First-principles data

Task: estimate the r²SCAN result for Rh3Pt4As8P6 (P2_1/c).
Answer: V/N 16.8 Å³ per atom